First-principles data

TiMoAl6 in P4/mmm, neutral N interstitial, 32-atom cell, from the pure elements / r2SCAN+SOC / energy of formation: -0.2 eV